compound & symmetry & functional & remark & E_f [eV per atom] \\
\hline
trigonal AuCuSn2 & P-31m & PBEsol & - & -0.1 \\
RuNiCu2 & R3m & PW91 & doubtful: it includes the strain energy of another functional's geometry & 0.1 \\
Ga5AlN6 & Cm & PET-OMAD-S (machine-learned potential) & - & -0.8 \\
hexagonal CuZn2O3 & P6_3mc & PBE & - & -1.1 \\
trigonal Cu2MgHfSe4 & P-3m1 & MACE-MPA-0 (machine-learned potential) & - & -0.6 \\
rhombohedral Zn3InScO6 & R3m & SevenNet-0 (machine-learned potential) & - & -1.9 \\
monoclinic Pb6OS5 & C2/m & revPBE & doubtful: it includes the strain energy of another functional's geometry & -0.5 \\
monoclinic Ru2PtPdSi4 & Pm & PBEsol & doubtful: it includes the strain energy of another functional's geometry & -0.7 \\
monoclinic YLuTa2O8 & P2 & PBE & doubtful: it includes the strain energy of another functional's geometry & -3.3 \\
tetragonal Hf2ZrTiSe8 & I-42m & SevenNet-l3i5+D3(BJ) (machine-learned potential) & - & -1.0 \\
trigonal Sc2Bi2AsCl & P3m1 & PET-MAD-S 1.6 (machine-learned potential) & doubtful: it includes the strain energy of another functional's geometry & -0.7 \\
AlBiSc2O6 & R32 & PW91 & - & -2.7 \\